Computed values

Q: What does r2SCAN+rVV10 give for a gain peak (mostly the Mo-N stretch of N bonded to Mo and Si) in the infrared difference spectrum (after less before, reacting groups only, field normal to the surface, 20 cm-1 line width) of the step N-H* + MoCl5 → N-MoCl4* + HCl on NH2/NH-terminated β-Si3N4(0001) (6.0 NH2 nm⁻², 6.0 NH nm⁻²) (1.5 nm² per periodic cell) (remark: not checked against measurements; other bonds also changed, which the equation doesn't show; the product may have lower forms)?
A: The increase in infrared intensity per cell (equivalent single line of the same height) is 160 km/mol.

Task: estimate the r2SCAN+rVV10 result for a gain peak (mostly the C-O stretch of CO bonded to Al) in the infrared difference spectrum (after less before, reacting groups only, field normal to the surface, 20 cm-1 line width) of the step Ru(dmbd)(CO)3 → Ru(dmbd)(CO)2* + CO* (dmbd = 2,3-dimethylbutadiene) on pristine Al(111) (1.1 nm² per periodic cell) (remark: not checked against measurements; the product may have lower forms).
Answer: increase in infrared intensity per cell (equivalent single line of the same height) 7.7 km/mol

Q: What does r2SCAN+rVV10 give for a gain peak (mostly the Si-H stretch of SiH2 bonded to two Si) in the infrared difference spectrum (after less before, reacting groups only, field normal to the surface, 20 cm-1 line width) of the step Si2H6(g) → Si2H5* + H* (at the two atoms of one dimer (bare Si and bare Si)) on clean Si(001)-2×1 (2.4 nm² cell) (remark: not checked against measurements; the product may have lower forms)?
A: The increase in infrared intensity per cell (equivalent single line of the same height) is 8.2 km/mol.

Q: What does r2SCAN+rVV10 give for a gain peak (mostly the O-H stretch of hydrogen-bonded OH bonded to two Hf) in the infrared difference spectrum (after less before, reacting groups only, field normal to the surface, 20 cm-1 line width) of the step O-H* + RuCp2 → O-Ru(C5H5)* + CpH on hydroxylated (-111) surface of monoclinic HfO2 with 2.3 terminal OH/nm² and 2.3 bridging OH/nm² (1.3 nm² per periodic cell) (remark: not checked against measurements; the product may have lower forms)?
A: The increase in infrared intensity per cell (equivalent single line of the same height) is 20 km/mol.

Task: estimate the r2SCAN+rVV10 result for a gain peak (mostly the antisymmetric deformation of CH3 bonded to Si; the lower in wavenumber of 2 such) in the infrared difference spectrum (after less before, reacting groups only, field normal to the surface, 20 cm-1 line width) of the step SiMe3Cl → SiMe3* + Cl* on bare TiN(100) (1.2 nm² per periodic cell) (remark: not checked against measurements; the product may have lower forms).
Answer: increase in infrared intensity per cell (equivalent single line of the same height) 2.6 km/mol